{"compound": "Sr2GaNbO6", "space_group": "Fm-3m, no. 225", "method": "r²SCAN", "ρ_calc [g/cm^3]": 5.86, "decomposition energy (negative if stable) [meV/atom]": -25, "E_coh per atom [eV/atom]": 5.96}